Computed values

At the HSE level, Hg_Hf in m-HfO2 (total magnetic moment 1 μB for q = -3 and 0 μB for q = -4, metastable configuration at q = -4) (remark: one charge is never the lowest (negative U); such energies were too low in their lab check) shows a vertical photoionization energy (electron release from charge -4) of 2.67 eV.